First-principles data

SnHf3O8 (space group P2); r²SCAN; mean nearest-neighbour (NN) distance of hafnium for a coordination number of 6 2.086 Å